Simulation summary

Task: estimate the HSE result for Mg4NbPd5 (#123).
Answer: theoretical band gap 0.00 eV

Task: estimate the HSE result for S_N (site 3 of 3) in Ti2Nb2CN3 (#99) (substitution level 1/12).
Answer: substitution energy 2.78 eV

Task: estimate the GGA-PBEsol result for CeSnBi2 (#12).
Answer: lattice constant a 6.892 Å, lattice constant b 6.919 Å, lattice constant c 4.606 Å, density 10.23 g/cm³, mean distance to the nearest neighbour 3.353 Å and mean distance from Ce to its 12 nearest neighbours 3.389 Å

Task: estimate the LDA result for the (10-10) surface of Zr3NiCu2Al3 (#189) (d_slab = 22.5 Å).
Answer: work function 3.65 eV

Task: estimate the r²SCAN result for As_Te in HgTe (#216) (3.7% As substitution) (remark: doubtful: the k-mesh, or the interpolation on it, may be too coarse).
Answer: lattice constant a 6.554 Å and change in volume per atom -0.858 %

Task: estimate the PET-OMat-S (machine-learned potential) result for Na_Ca (16-fold site) in Ca3PdZn8 (#12) (substitution level 1/9).
Answer: substitution energy 0.73 eV

Task: estimate the r²SCAN result for Vac_Zn[0] in Cd3ZnS2Te2 (#156) (simulation box of 32 atoms) (remark: doubtful: the result may have an error that comes from the set-up or the analysis).
Answer: mean outward shift of the defect site's first shell of neighbours -0.086 Å

Q: What does r²SCAN give for Co3RhPt2Al8 (Cm)?
A: The mean distance from Co to its 11 nearest neighbours is 2.589 Å and the mean distance from Rh to its 11 nearest neighbours is 2.639 Å.

Q: What does GGA-PBEsol give for Mg2Sc2MnS6 (#12)?
A: The bulk modulus is 66 GPa.

Q: What does GGA-PBEsol give for MgZn2HgSTe3 (Amm2)?
A: The volume is 28.4 Å³/atom.

Q: What does HSE give for the (110) surface of Sc2CoAs (#38) (d_slab = 7.8 Å) (remark: doubtful: it includes the strain energy of another functional's geometry)?
A: The surface energy is 1.24 J/m2.

Task: estimate the TASK result for a sheet of ScAgP2Se6 (P-31c) (4 layers) (remark: doubtful: the cell may not be fully relaxed).
Answer: theoretical smallest direct gap 2.347 eV

Task: estimate the LDA result for a neutral P-on-Sb antisite in SbP (P-1) (36-atom cell) (remark: doubtful: the cells may differ in a second way, such as a distortion that only some of them made, so their differences needn't come from the stated change).
Answer: density of states within about 0.4 eV of the Fermi level 0.179 states/eV per atom

Q: What does r2SCAN+rVV10 give for Cd_Ag in CsAgTeS3 (#14) (substitution level 1/4)?
A: The substitution energy is -0.15 eV.

Task: estimate the LDA result for the (10-10) surface of Hf3Au2CuAl3 (#189) (d_slab = 11.6 Å).
Answer: work function 3.83 eV

Q: What does SevenNet-0 (machine-learned potential) give for Pt7Ni4 (P-1)?
A: The formation energy is -0.06 eV/atom.